Crystal & Symmetry & System & Theory & Remark & Result \\
\hline
Cu$_2$HgGeSe$_2$Te$_2$ & Amm2, #38 & uniaxially strained by +3.6% along [100], zero transverse strain & GAM & - & energy relative to the unstrained cell 6.448 meV/atom; uniaxial stress, positive in tension 2.021 GPa \\
Ba$_3$CaAg$_4$Se$_2$Te$_2$F$_4$ & I4mm, #107 & biaxial ε$_∥$ = +2.4%, (001) plane & SevenNet-l3i5 (machine-learned potential) & - & energy relative to the unstrained cell 3.797 meV/atom; mean in-plane stress, positive in tension 1.055 GPa \\
Ti$_6$CoPt & I4/mmm, #139 & under biaxial strain of +2% in the (001) plane, other dimensions fixed & PBEsol & - & energy relative to the unstrained cell 12.47 meV/atom; mean in-plane stress, positive in tension 6.291 GPa \\
Pt5CuP & P4/mmm & +1.5% biaxial strain in the (001) plane, other dimensions held & r2SCAN & doubtful & energy relative to the unstrained cell 10.55 meV/atom \\
rhombohedral CsInI3 & R-3 & biaxially strained by +1.5% in the (0001) plane, cell otherwise fixed & CHGNet 0.3.0 (machine-learned potential) & - & energy relative to the unstrained cell 1.397 meV/atom; mean in-plane stress, positive in tension 0.273 GPa \\
Zr3TiSe4 & Fdd2 & -1.6% biaxial strain in the (100) plane & PET-OMAD-S (machine-learned potential) & - & energy relative to the unstrained cell 6.873 meV/atom; mean in-plane stress, positive in tension -3.664 GPa \\
Hg$_3$SSe$_2$ & P3m1, #156 & +2% strain applied along the [0001] axis & r2SCAN & - & energy relative to the unstrained cell 2.110 meV/atom; uniaxial stress, positive in tension 1.211 GPa \\
Rb2AgLaCl6 & Fm-3m & +0.75% biaxial strain in the (110) plane & PET-MAD-S 1.6 (machine-learned potential) & - & energy relative to the unstrained cell 0.087 meV/atom; mean in-plane stress, positive in tension 0.128 GPa \\
SnGe$_2$C$_3$Si$_2$ & P1, #1 & biaxial ε$_∥$ = -2.4%, (001) plane & N12 & - & energy relative to the unstrained cell 13.76 meV/atom; mean in-plane stress, positive in tension -6.675 GPa \\
Ge$_2$SnSiO$_8$ & Pmmm, #47 & -1% strain applied along the [001] axis & MACE-MPA-0 (machine-learned potential) & - & energy relative to the unstrained cell 1.214 meV/atom; uniaxial stress, positive in tension -3.944 GPa \\
RuAl$_2$ & I4/mmm, #139 & -2% strain applied along the [110] axis & PBEsol & - & energy relative to the unstrained cell 5.393 meV/atom; uniaxial stress, positive in tension -6.292 GPa \\
Ta$_2$Ir$_5$Co & Amm2, #38 & under biaxial strain of +1% in the (001) plane, other dimensions fixed & PET-OMat-S (machine-learned potential) & - & energy relative to the unstrained cell 6.607 meV/atom; mean in-plane stress, positive in tension 7.066 GPa \\
SrMgSi & Pnma, #62 & -2% strain applied along the [100] axis & PET-MAD-S 1.6 (machine-learned potential) & - & energy relative to the unstrained cell 2.956 meV/atom; uniaxial stress, positive in tension -1.852 GPa \\
Y2C3 & I-43d & +1.6% uniaxial strain along [001] & PET-OMat-S (machine-learned potential) & - & energy relative to the unstrained cell 2.264 meV/atom; uniaxial stress, positive in tension 3.164 GPa \\
BaTa2As2O11 & R-3m & +4.5% shear strain between [1-100] and [11-20] & r2SCAN & - & energy relative to the unstrained cell 5.762 meV/atom; shear stress 2.561 GPa \\
TiMnCoGa & F$\bar{4}$3m, #216 & biaxial ε$_∥$ = -0.8%, (001) plane & MACE-MPA-0 (machine-learned potential) & - & energy relative to the unstrained cell 0.981 meV/atom; mean in-plane stress, positive in tension -1.533 GPa \\